Within G0W0@HSE06, with spin-orbit coupling where it matters, at 300 K, Zn2Sc3SbS8 [R-3m] (start: HSE06, carriers: holes) is found to have a p-type DOS effective mass md* at the G₀W₀ level of 3.56 m_e.